We ran HSE06 on C$_4$H$_7$BrINS$_2$ in Cc, no. 9 and found that its calculated bandgap is 3.60 eV.